DFT results

Task: estimate the r2SCAN on r2SCAN+rVV10 geometries result for reacted BCl3 (split into BCl2 (on O) and CH3Cl (with CH3 from the slab, with no bond to the surface)) on OCH₃-terminated α-cristobalite SiO₂(101) (4.9 OCH₃/nm²) (areal coverage of 0.61 per square nanometer) (remark: other products may be lower).
Answer: adsorbate-induced VL shift vs. the surface before adsorption 0.39 eV

Q: What does r2SCAN on r2SCAN+rVV10 geometries give for intact adsorbed Si(OEt)4 on β-Si₃N₄ (0001) facet functionalized with NH₂ at 6.0/nm² and NH at 6.0/nm² (areal coverage of 0.67 per square nanometer)?
A: The adsorbate-induced VL shift vs. the surface before adsorption is -0.11 eV.

Q: What does r2SCAN on r2SCAN+rVV10 geometries give for reacted ZrCl4 (split into Cl3HOZr (with OH from the slab, on O) and Cl (on Ge)) on dimerized Ge(100) (2×1) fully covered by OH/H pairs, one per dimer, with the OH groups in line along one side of the row (areal coverage of 0.78 per square nanometer) (remark: other products may be lower)?
A: The adsorbate-induced VL shift vs. the surface before adsorption is 0.96 eV.

Task: estimate the r2SCAN on r2SCAN+rVV10 geometries result for reacted HBr (split into Br (on Hf) and H (on O)) on bare a-HfO₂ surface (areal coverage of 0.84 per square nanometer) (remark: one small patch, and a learned potential made the glass; other products may be lower).
Answer: adsorbate-induced VL shift vs. the surface before adsorption 0.14 eV